Simulation summary

compound, case, theory, effective coordination number of Hf, mean bond length of Hf [Å], effective coordination number of O, mean bond length of O [Å]
Pca2₁ HfO2, "pinned to the (001) surface mesh of the polar phase at +3% biaxial strain, own lowest-energy film orientation", r2SCAN+rVV10, 6.5, 2.141, 3.3, 2.142